DFT results

| compound | space group | case | theory | remark | result |
|---|---|---|---|---|---|
| InSb2Se | - | 2D form, two layers, parallel, Sb over Sb | HSE03 | doubtful | WF 5.3 eV |
| In2Al2PNSb2 | Pmm2 | 1 + 1 superlattice | r2SCAN+rVV10 | - | density of states N(E) averaged over approximately E_F ± 0.4 eV 0.166 states/eV per atom |
| BaSrMg2P2H2 | P3m1 | 1 + 1 superlattice | PBEsol | - | directionally averaged hole effective mass (harmonic mean) 0.470 m_0; modulus of rigidity (Hill average) 29.98 GPa; VRH Young's modulus 73.70 GPa; single-crystal elastic constant C11 113.7 GPa; single-crystal elastic constant C12 54.17 GPa; single-crystal elastic constant C13 27.11 GPa |
| CoGe | Pnma | - | r2SCAN | - | E_form -0.1 eV/atom |